Within DFT-r2SCAN, YAu$_4$Cu$_2$ (I4/mmm, #139) is found to have a crystallographic density D$_x$ of 13.53 g/cm³, a ⟨d$_{NN}$⟩ of 2.739 Å, a cell parameter a of 6.887 Å, a c lattice constant of 5.194 Å and a mean bond length between the Cu site and its 10 nearest neighbours of 2.760 Å.
Within DFT-HSE06, Mo5Co (C2/m) (remark: doubtful: it includes the strain energy of another functional's geometry) is found to have a heat of formation of 0.5 eV per atom.
Within DFT-r2SCAN, ordered In$_{0.5}$Ga$_{0.5}$As$_{0.25}$Sb$_{0.75}$ (R$\bar{3}$m, #166) (uniaxial [0001] strain of -1.5%) is found to have a cell parameter a of 4.093 Å, a c lattice constant of 40.62 Å, a crystallographic density D$_x$ of 6.841 g/cm³, a ⟨d$_{NN}$⟩ of 2.833 Å, a minimum first-shell distance around In of 2.831 Å and a largest In–ligand distance in the first coordination shell of 3.091 Å.
Within BLYP, ordered OsSbTe$_{0.5}$S$_{0.5}$ (P$\bar{1}$, #2) is found to have a calculated smallest direct gap of 0.878 eV.
Within DFT-HSE06, PbGeSi (P$\bar{3}$m1, #164) (biaxially strained by -2.4% in the (0001) plane) is found to have a volume of 26 Å^3/atom.
NbCo$_2$Al$_3$ (P4/mmm, #123) was studied in DFT (LDA), where its density of states within about 0.2 eV of the Fermi energy equals 0.555 states/eV per atom.
Rh$_3$Zn$_2$Sb (P$\bar{3}$m1, #164) was studied in DFT-HSE06 (remark: doubtful: it includes the strain energy of another functional's geometry), where its heat of formation equals -0.7 eV per atom.
BaAt$_2$ (P$\bar{3}$m1, #164) was studied in HSE06+D3, where its volume equals 56 Å^3/atom.